Computed values

At the HSE06 ΔSCF on r2SCAN+rVV10 geometries level, a surface Hf atom (bonded to 4 O, 2 F and H; 1.1 Å below the adsorbate-free surface's top heavy atom) beside intact adsorbed GeH4 on (001) facet of monoclinic-phase HfO₂, fluorinated to 7.6 bridging F per nm² (coverage 0.95 per nm²) (remark: its lab check passed, but had no case like this; one of several forms of this termination; the surface is metastable, as it has a lower form; its calibration, in a metal, may not carry over; less sure for a transition metal in a compound) shows an E_B(Hf 4f7/2) (adsorbate-free surface E_vac = 0, calibrated to one experimental line) of 22.71 eV.